{"compound": "MoRu", "space_group": "P-6m2", "system": "neutral Ru-site vacancy (V_Ru), biaxially strained by +1.2% in the (0001) plane, supercell of 36 atoms, molybdenum-rich", "method": "GGA-PBEsol", "E_form [eV]": 3.16}
{"compound": "InCuGa2O4", "space_group": "P-6m2", "system": "neutral In-on-Cu antisite defect (In_Cu), 32-atom supercell, referenced to the pure elements", "method": "MACE-MPA-0 (machine-learned potential)", "E_form [eV]": 0.94}